Calculated properties

Task: estimate the DFT (PBEsol) result for KLuO2 (P6_3/mmc, no. 194).
Answer: average volume per atom 15.0 Å^3/atom

Task: estimate the HSE06 hybrid DFT result for the neutral O interstitial in TaNi14Zn (P4/mmm, no. 123) (32-atom cell).
Answer: cell spin magnetic moment 16.07 Bohr magnetons and maximum local spin moment 1.185 Bohr magnetons

Task: estimate the DFT (PBEsol) result for a neutral vacant Ca site in Ca2CoNi3P4 (P-4m2, no. 115) (40-atom cell) (remark: doubtful).
Answer: cell spin magnetic moment 3.574 Bohr magnetons

Task: estimate the HSE06 hybrid DFT result for a neutral Se vacancy (3-fold site) in a sheet of Bi2SSe2 (35-atom cell) (remark: doubtful).
Answer: E_vac − E_CBM 5.04 eV